DFT results

amorphous mixed oxide of indium, gallium and zinc in the atomic proportions 1:2:1, O atom (bonded to 1 In, 1 Ga and 1 Zn; 2.70 Å from the defect) at an O vacancy (charge +2; the missing O was bonded to 1 In, 2 Ga and 1 Zn; nearest metals In at 2.2 Å, Ga at 2.3 Å, Ga at 2.3 Å, Zn at 2.4 Å and Ga at 3.2 Å) by r2SCAN (remark: not checked against measurements; a learned potential made the glass; includes a lasting rearrangement of the glass; without the cell's charged background, about 0.2 eV higher per unit of positive charge; with the core hole its sign may differ) -> initial-state O 1s binding-energy shift (relative to its element's mean in the defect-free film) 0.62 eV, initial-state O 1s binding-energy shift (relative to the same atom without the defect) 0.65 eV
amorphous InGaZnO4 with a low mass density of 5.53 g cm⁻³, O atom (neighbours Ga at 1.86 Å (which has 5 O), Zn at 2.08 Å (5 O), In at 2.25 Å (5 O); 3.36 Å from the defect) at an O vacancy with one H 3.2 Å away (charge -1; as H on metal; the missing O was bonded to 3 In and 1 Ga; the metals nearest to the vacant site are Zn at 1.4 Å, In at 1.8 Å, In at 2.3 Å, Ga at 3.0 Å and Ga at 3.5 Å) by r2SCAN (remark: not checked against measurements; a learned potential made the glass; metals trap two of the electrons, and in HSE06 such forms are almost never as stable as charge +1; includes a lasting rearrangement of the glass; without the cell's charged background, about 0.2 eV higher per unit of positive charge; with the core hole its sign may differ) -> initial-state O 1s binding-energy shift (relative to its element's mean in the defect-free film) -1.00 eV, initial-state O 1s binding-energy shift (relative to the same atom without the defect) -0.99 eV
amorphous In-Ga-Zn oxide (In:Ga:Zn = 2:3:1), O atom (bonded to 1 In and 2 Ga; 3.24 Å from the defect) at interstitial H (charge -1; as a hydroxyl; nearest metals Ga at 2.5 Å, In at 2.6 Å, In at 2.7 Å, In at 3.0 Å and In at 3.2 Å) by r2SCAN (remark: not checked against measurements; a learned potential made the glass; it may ionize in a larger cell; metals trap two of the electrons, and in HSE06 such forms are almost never as stable as charge +1; without the cell's charged background, about 0.2 eV higher per unit of positive charge; with the core hole its sign may differ) -> initial-state O 1s binding-energy shift (relative to its element's mean in the defect-free film) 0.26 eV, initial-state O 1s binding-energy shift (relative to the same atom without the defect) 0.09 eV
amorphous In-Ga-Zn oxide (In:Ga:Zn = 1:1:4), O atom (bonded to 1 In and 3 Zn; 3.81 Å from the defect) at interstitial H (charge -1; as H on metal; nearest metals Zn at 1.9 Å, In at 1.9 Å, Zn at 2.2 Å, Zn at 2.5 Å and Zn at 3.2 Å) by r2SCAN (remark: not checked against measurements; a learned potential made the glass; usually not the lowest form at this charge; includes a lasting rearrangement of the glass; without the cell's charged background, about 0.2 eV higher per unit of positive charge; with the core hole its sign may differ) -> initial-state O 1s binding-energy shift (relative to its element's mean in the defect-free film) -0.08 eV, initial-state O 1s binding-energy shift (relative to the same atom without the defect) -0.33 eV
amorphous mixed oxide of indium, gallium and zinc in the atomic proportions 1:1:2, O atom (bonded to 1 In, 1 Ga and 2 Zn; 3.09 Å from the defect) at interstitial H (charge +1; as a hydroxyl; nearest metals Ga at 2.4 Å, Zn at 2.5 Å, Ga at 2.7 Å, Zn at 2.8 Å and In at 2.9 Å) by r2SCAN (remark: not checked against measurements; a learned potential made the glass; without the cell's charged background, about 0.2 eV higher per unit of positive charge; with the core hole its sign may differ) -> initial-state O 1s binding-energy shift (relative to its element's mean in the defect-free film) 0.75 eV, initial-state O 1s binding-energy shift (relative to the same atom without the defect) 0.27 eV
amorphous In-Ga-Zn oxide (In:Ga:Zn = 1:3:6), O atom (bonded to 1 Ga and 3 Zn; 3.42 Å from the defect) at interstitial H (charge +1; as a hydroxyl; nearest metals Zn at 2.5 Å, Zn at 2.5 Å, Zn at 2.6 Å, Ga at 3.1 Å and In at 3.6 Å) by r2SCAN (remark: not checked against measurements; a learned potential made the glass; includes a lasting rearrangement of the glass; without the cell's charged background, about 0.2 eV higher per unit of positive charge; with the core hole its sign may differ) -> initial-state O 1s binding-energy shift (relative to its element's mean in the defect-free film) 0.47 eV, initial-state O 1s binding-energy shift (relative to the same atom without the defect) 0.16 eV
amorphous mixed oxide of indium, gallium and zinc in the atomic proportions 2:1:3, O atom (bonded to 4 Zn; 3.07 Å from the defect) at an O vacancy holding two H (charge +2; as one H on metal and a hydroxyl; the missing O was bonded to 2 In and 2 Zn; nearest metals In at 2.1 Å, In at 2.2 Å, Zn at 2.6 Å, Zn at 3.1 Å and Zn at 3.2 Å) by r2SCAN (remark: not checked against measurements; a learned potential made the glass; without the cell's charged background, about 0.2 eV higher per unit of positive charge; with the core hole its sign may differ) -> initial-state O 1s binding-energy shift (relative to its element's mean in the defect-free film) 0.74 eV, initial-state O 1s binding-energy shift (relative to the same atom without the defect) 0.28 eV
amorphous mixed oxide of indium, gallium and zinc in the atomic proportions 5:1:6, O atom (bonded to 2 In and 1 Zn; to 2 In and 2 Zn without the defect; 2.73 Å from the defect) at an O vacancy holding one H (charge +1; as H on metal; the missing O was bonded to 3 In and 1 Zn; nearest metals Zn at 2.0 Å, In at 2.3 Å, In at 2.4 Å, In at 2.8 Å and In at 2.8 Å) by r2SCAN (remark: not checked against measurements; a learned potential made the glass; without the cell's charged background, about 0.2 eV higher per unit of positive charge; with the core hole its sign may differ) -> initial-state O 1s binding-energy shift (relative to its element's mean in the defect-free film) -0.11 eV, initial-state O 1s binding-energy shift (relative to the same atom without the defect) 0.04 eV
non-crystalline In-Ga oxide of metal composition In:Ga = 1:1, O atom (bonded to 3 In and 1 Ga; 3.56 Å from the defect) at an O vacancy with one H 2.4 Å away (charge -1; as H on metal; the missing O was bonded to 1 In and 2 Ga; the metals nearest to the vacant site are Ga at 1.3 Å, In at 1.9 Å, Ga at 2.2 Å, Ga at 3.6 Å and In at 3.6 Å) by r2SCAN (remark: not checked against measurements; a learned potential made the glass; metals trap two of the electrons, and in HSE06 such forms are almost never as stable as charge +1; without the cell's charged background, about 0.2 eV higher per unit of positive charge; with the core hole its sign may differ) -> initial-state O 1s binding-energy shift (relative to its element's mean in the defect-free film) -0.24 eV, initial-state O 1s binding-energy shift (relative to the same atom without the defect) -0.22 eV
amorphous In-Ga-Zn oxide (In:Ga:Zn = 3:2:1), O atom (bonded to 2 In and 1 Ga; 3.22 Å from the defect) at interstitial H (charge +1; as a hydroxyl; nearest metals Ga at 2.4 Å, Ga at 2.6 Å, Ga at 2.6 Å, In at 2.6 Å and In at 2.9 Å) by r2SCAN (remark: not checked against measurements; a learned potential made the glass; without the cell's charged background, about 0.2 eV higher per unit of positive charge; with the core hole its sign may differ) -> initial-state O 1s binding-energy shift (relative to its element's mean in the defect-free film) -0.21 eV, initial-state O 1s binding-energy shift (relative to the same atom without the defect) 0.16 eV
non-crystalline In-Ga oxide of metal composition In:Ga = 1:5, O atom (bonded to 1 In and 2 Ga; 3.89 Å from the defect) at interstitial H (charge -1; as a hydroxyl; nearest metals Ga at 2.6 Å, Ga at 2.6 Å, Ga at 2.8 Å, Ga at 2.8 Å and In at 3.0 Å) by r2SCAN (remark: not checked against measurements; a learned potential made the glass; the structure isn't a minimum in HSE06; metals trap two of the electrons, and in HSE06 such forms are almost never as stable as charge +1; includes a lasting rearrangement of the glass; without the cell's charged background, about 0.2 eV higher per unit of positive charge; with the core hole its sign may differ) -> initial-state O 1s binding-energy shift (relative to its element's mean in the defect-free film) 0.14 eV, initial-state O 1s binding-energy shift (relative to the same atom without the defect) 0.19 eV
amorphous Ga2O3, O atom (bonded to 3 Ga; 3.42 Å from the defect) at an O vacancy with one H 2.3 Å away (charge -1; as H on metal; the missing O was bonded to 3 Ga; the metals nearest to the vacant site are Ga at 1.0 Å, Ga at 1.7 Å, Ga at 3.0 Å, Ga at 3.5 Å and Ga at 3.6 Å) by r2SCAN (remark: not checked against measurements; a learned potential made the glass; metals trap two of the electrons; includes a lasting rearrangement of the glass; without the cell's charged background, about 0.2 eV higher per unit of positive charge; with the core hole its sign may differ) -> initial-state O 1s binding-energy shift (relative to its element's mean in the defect-free film) 0.42 eV, initial-state O 1s binding-energy shift (relative to the same atom without the defect) -0.10 eV
non-crystalline In-Ga oxide of metal composition In:Ga = 1:2, O atom (bonded to 1 In and 2 Ga; 3.09 Å from the defect) at an O vacancy (charge 0; the missing O was bonded to 1 In and 2 Ga; nearest metals Ga at 1.7 Å, In at 1.8 Å, Ga at 2.4 Å, Ga at 3.4 Å and Ga at 3.4 Å) by r2SCAN (remark: not checked against measurements; a learned potential made the glass; it may ionize in a larger cell; with the core hole its sign may differ) -> initial-state O 1s binding-energy shift (relative to its element's mean in the defect-free film) -0.57 eV, initial-state O 1s binding-energy shift (relative to the same atom without the defect) 0.18 eV
amorphous Ga-Zn oxide (Ga:Zn = 1:2), O atom (bonded to 1 Ga and 3 Zn; 2.95 Å from the defect) at an O vacancy (charge 0; the missing O was bonded to 2 Ga and 1 Zn; nearest metals Zn at 1.5 Å, Ga at 1.9 Å, Ga at 2.4 Å, Zn at 3.2 Å and Zn at 3.4 Å) by r2SCAN (remark: not checked against measurements; a learned potential made the glass; with the core hole its sign may differ) -> initial-state O 1s binding-energy shift (relative to its element's mean in the defect-free film) 0.54 eV, initial-state O 1s binding-energy shift (relative to the same atom without the defect) 0.09 eV
amorphous In-Ga-Zn oxide (In:Ga:Zn = 1:4:1), O atom (bonded to 3 Ga; 3.88 Å from the defect) at an O vacancy holding two H (charge +2; as one H on metal and a hydroxyl; the missing O was bonded to 2 Ga and 1 Zn; nearest metals Ga at 1.8 Å, Ga at 1.9 Å, Zn at 2.6 Å, Ga at 2.9 Å and Ga at 3.7 Å) by r2SCAN (remark: not checked against measurements; a learned potential made the glass; without the cell's charged background, about 0.2 eV higher per unit of positive charge; with the core hole its sign may differ) -> initial-state O 1s binding-energy shift (relative to its element's mean in the defect-free film) 0.71 eV, initial-state O 1s binding-energy shift (relative to the same atom without the defect) 0.11 eV
amorphous Ga-Zn oxide (Ga:Zn = 5:1), O atom (bonded to 3 Ga and 1 Zn; to 2 Ga and 1 Zn without the defect; 2.71 Å from the defect) at an O vacancy (charge 0; the missing O was bonded to 3 Ga; nearest metals Ga at 1.6 Å, Ga at 1.6 Å, Ga at 2.9 Å, Zn at 3.7 Å and Ga at 3.7 Å) by r2SCAN (remark: not checked against measurements; a learned potential made the glass; with the core hole its sign may differ) -> initial-state O 1s binding-energy shift (relative to its element's mean in the defect-free film) -0.07 eV, initial-state O 1s binding-energy shift (relative to the same atom without the defect) 0.30 eV
non-crystalline In-Zn oxide of metal composition In:Zn = 1:5, O atom (bonded to 3 Zn; to 4 Zn without the defect; 2.51 Å from the defect) at interstitial H (charge +1; as a hydroxyl; nearest metals Zn at 2.4 Å, Zn at 2.4 Å, Zn at 2.6 Å, Zn at 2.6 Å and In at 2.7 Å) by r2SCAN (remark: not checked against measurements; a learned potential made the glass; without the cell's charged background, about 0.2 eV higher per unit of positive charge; with the core hole its sign may differ) -> initial-state O 1s binding-energy shift (relative to its element's mean in the defect-free film) -0.57 eV, initial-state O 1s binding-energy shift (relative to the same atom without the defect) 0.05 eV
amorphous mixed oxide of indium, gallium and zinc in the atomic proportions 3:1:1, O atom (bonded to 2 In and 1 Zn; 3.89 Å from the defect) at an O vacancy holding two H (charge +2; as one H on metal and a hydroxyl; the missing O was bonded to 3 In and 1 Zn; nearest metals In at 2.1 Å, In at 2.2 Å, Zn at 2.7 Å, In at 2.7 Å and Zn at 2.9 Å) by r2SCAN (remark: not checked against measurements; a learned potential made the glass; without the cell's charged background, about 0.2 eV higher per unit of positive charge; with the core hole its sign may differ) -> initial-state O 1s binding-energy shift (relative to its element's mean in the defect-free film) 0.60 eV, initial-state O 1s binding-energy shift (relative to the same atom without the defect) 0.27 eV
non-crystalline In-Ga oxide of metal composition In:Ga = 2:1, O atom (bonded to 2 In and 2 Ga; 3.32 Å from the defect) at interstitial H (charge -1; as H on metal; nearest metals In at 1.9 Å, In at 2.3 Å, Ga at 3.0 Å, Ga at 3.1 Å and In at 3.2 Å) by r2SCAN (remark: not checked against measurements; a learned potential made the glass; usually not the lowest form at this charge; without the cell's charged background, about 0.2 eV higher per unit of positive charge; with the core hole its sign may differ) -> initial-state O 1s binding-energy shift (relative to its element's mean in the defect-free film) 0.81 eV, initial-state O 1s binding-energy shift (relative to the same atom without the defect) -0.06 eV
non-crystalline In-Zn oxide of metal composition In:Zn = 5:1, O atom (bonded to 4 In; 3.88 Å from the defect) at interstitial H (charge +1; as a hydroxyl; nearest metals Zn at 2.5 Å, In at 2.6 Å, In at 2.6 Å, In at 3.0 Å and Zn at 3.2 Å) by r2SCAN (remark: not checked against measurements; a learned potential made the glass; without the cell's charged background, about 0.2 eV higher per unit of positive charge; with the core hole its sign may differ) -> initial-state O 1s binding-energy shift (relative to its element's mean in the defect-free film) -0.10 eV, initial-state O 1s binding-energy shift (relative to the same atom without the defect) 0.10 eV
amorphous Ga-Zn oxide (Ga:Zn = 1:5), O atom (bonded to 1 Ga and 3 Zn; 2.14 Å from the defect) at interstitial H (charge -1; as a hydroxyl; nearest metals Zn at 2.4 Å, Zn at 2.4 Å, Zn at 2.5 Å, Ga at 2.6 Å and Zn at 2.8 Å) by r2SCAN (remark: not checked against measurements; a learned potential made the glass; metals trap two of the electrons, and in HSE06 such forms are almost never as stable as charge +1; without the cell's charged background, about 0.2 eV higher per unit of positive charge; with the core hole its sign may differ) -> initial-state O 1s binding-energy shift (relative to its element's mean in the defect-free film) 0.23 eV, initial-state O 1s binding-energy shift (relative to the same atom without the defect) 0.09 eV
non-crystalline In-Zn oxide of metal composition In:Zn = 2:1, O atom (bonded to 3 In and 1 Zn; to 2 In and 1 Zn without the defect; 3.60 Å from the defect) at interstitial H (charge -1; as a hydroxyl; nearest metals Zn at 2.3 Å, In at 2.5 Å, In at 2.7 Å, In at 2.8 Å and In at 2.9 Å) by r2SCAN (remark: not checked against measurements; a learned potential made the glass; it may ionize in a larger cell; metals trap two of the electrons, and in HSE06 such forms are almost never as stable as charge +1; without the cell's charged background, about 0.2 eV higher per unit of positive charge; with the core hole its sign may differ) -> initial-state O 1s binding-energy shift (relative to its element's mean in the defect-free film) -0.23 eV, initial-state O 1s binding-energy shift (relative to the same atom without the defect) -0.06 eV
amorphous In-Ga-Zn oxide (In:Ga:Zn = 1:3:2), O atom (neighbours Ga at 1.87 Å (which has 4 O), Zn at 1.89 Å (3 O), In at 2.08 Å (5 O); 3.74 Å from the defect) at an O vacancy holding one H (charge -1; as H on metal; the missing O was bonded to 2 In, 1 Ga and 1 Zn; nearest metals Ga at 2.1 Å, In at 2.2 Å, Zn at 2.2 Å, In at 2.4 Å and Zn at 3.2 Å) by r2SCAN (remark: not checked against measurements; a learned potential made the glass; it may ionize in a larger cell; metals trap two of the electrons, and in HSE06 such forms are almost never as stable as charge +1; without the cell's charged background, about 0.2 eV higher per unit of positive charge; with the core hole its sign may differ) -> initial-state O 1s binding-energy shift (relative to its element's mean in the defect-free film) -0.34 eV, initial-state O 1s binding-energy shift (relative to the same atom without the defect) -0.66 eV
non-crystalline Ga-Zn oxide of metal composition Ga:Zn = 1:1, O atom (bonded to 1 Ga and 3 Zn; 2.95 Å from the defect) at an O vacancy holding two H (charge 0; as two H on metals; the missing O was bonded to 2 Ga and 1 Zn; nearest metals Ga at 1.8 Å, Ga at 2.1 Å, Zn at 2.1 Å, Ga at 3.5 Å and Zn at 3.7 Å) by r2SCAN (remark: not checked against measurements; a learned potential made the glass; with the core hole its sign may differ) -> initial-state O 1s binding-energy shift (relative to its element's mean in the defect-free film) 0.29 eV, initial-state O 1s binding-energy shift (relative to the same atom without the defect) -0.25 eV